{"formula": "tetragonal MgPd2Zn", "sg": "No. 139", "xc": "DFT (r2SCAN)", "shear modulus [GPa]": 54, "Young's modulus [GPa]": 143}
{"formula": "trigonal hafnium molybdate", "sg": "No. 163", "xc": "DFT (r2SCAN)", "magnetic moment [μB/atom]": 0.00}
{"formula": "orthorhombic Cu2La2Ni", "sg": "No. 63", "xc": "DFT (r2SCAN)", "bulk modulus [GPa]": 58}
{"formula": "orthorhombic Cs3Mn2Se4", "sg": "No. 63", "xc": "r²SCAN+rVV10", "magnetic moment [μB/atom]": 0.00}